Simulation summary

Crystal & Symmetry & Functional & C44 [GPa] & C55 [GPa] & C66 [GPa] \\
\hline
Ta4W3Ir & Pmmm & r²SCAN & 139 & 97.2 & 103 \\